Simulation summary

a shorted capacitor of polar (Pca21) Hf0.5Zr0.5O2 (111) between Ir(111) electrodes, 6 cation planes thick, ordered alloy, fcc Ir strained to fit the film, abrupt single-domain model, polarization counted from cubic fluorite, with 1/2 O added and 1/2 H added for each outermost cation at its top interface, polarized away from the top interface, at the interface that the polarization points toward by r2SCAN+rVV10 (remark: not checked against measurements) -> 2D density of Hf(film)···Ir(electrode) close contacts 13.3 per nm², minimum d(Hf–Ir) across the interface (film Hf, electrode Ir) 2.96 Å, average contact length d<sub>avg</sub> from hafnium in the film to iridium in the electrode 3.29 Å